compound & symmetry & case & theory & remark & formation energy [eV per atom] & experiment \\
\hline
In$_{3}$GaTe$_{3}$Se & Immm, no. 71 & - & DFT (LDA) & doubtful: it includes the strain energy of another functional's geometry & -0.28 & - \\
Mg$_{4}$CBr$_{4}$ & I4/mmm, no. 139 & - & DFT-PBE & - & -0.72 & - \\
HfZr2N3 & C2/m & C2/m order with 44% unlike pairs & DFT-PBE & doubtful: it includes the strain energy of another functional's geometry & -1.87 & - \\
W$_{3}$Mo$_{4}$ & R$\bar{3}$m, no. 166 & - & DFT-PBEsol & - & 0.40 & - \\
SrCaNb2O6 & P4/mmm & - & optB86b-vdW & doubtful: it includes the strain energy of another functional's geometry & -2.94 & - \\
Nb$_{4}$BCTe$_{2}$ & P$\bar{3}$m1, no. 164 & - & DFT (r2SCAN) & doubtful: it includes the strain energy of another functional's geometry & -0.47 & - \\
WC & P63mc & - & DFT-PBEsol & - & 0.48 & WC (P-6m2): formation enthalpy = -38 kJ/mol (298 K) \\
FeB-type YNi & Pnma & - & DFT-PBEsol & - & -0.43 & - \\
GdYN$_{2}$ & P$\bar{6}$m2, no. 187 & - & DFT-PBEsol & - & -1.66 & - \\
Cr$_{2}$SeTe & Amm2, no. 38 & - & MACE-MPA-0 (machine-learned potential) & - & -0.15 & - \\
TaCrP$_{8}$ & C2, no. 5 & - & AM05 & - & -0.35 & - \\
Co$_{3}$Pt$_{2}$Ni$_{3}$ & P$\bar{4}$m2, no. 115 & - & DFT-PBE & doubtful: it includes the strain energy of another functional's geometry & -0.02 & - \\
CdZn$_{2}$O$_{3}$ & Cm, no. 8 & - & DFT-PBEsol & - & -1.31 & - \\
AgNaClBr & P3m1, no. 156 & - & DFT-PBE & doubtful: it includes the strain energy of another functional's geometry & -1.18 & - \\
PdAuAg6 & P4/mmm & - & DFT (r2SCAN) & - & -0.07 & - \\
Au$_{3}$Cu$_{3}$Sn$_{2}$ & Pm, no. 6 & - & PET-OMat-S (machine-learned potential) & - & -0.04 & - \\
Ag$_{2}$PbGeSe$_{4}$ & I$\bar{4}$, no. 82 & - & DFT-PBE & - & -0.24 & - \\
Pb$_{3}$Nb$_{2}$SnO$_{9}$ & Pm, no. 6 & - & DFT-PBEsol & - & -1.95 & - \\
RbI & - & sheet & DFT (r2SCAN) & doubtful: it includes the strain energy of another functional's geometry & -1.76 & - \\
KZnWNbO$_{6}$ & F$\bar{4}$3m, no. 216 & - & DFT (r2SCAN) & - & -2.18 & - \\
TaVO5 & Pm & - & DFT (r2SCAN) & doubtful: it includes the strain energy of another functional's geometry & -2.69 & - \\
TlAlPAs & P3m1, no. 156 & - & PBE+D3(BJ) & - & -0.06 & - \\
GaB$_{3}$N$_{2}$Sb$_{2}$ & Pmm2, no. 25 & - & rVV10 & - & 0.50 & - \\
SnMgSeTe & R3m, no. 160 & - & DFT-PBEsol & - & -0.66 & - \\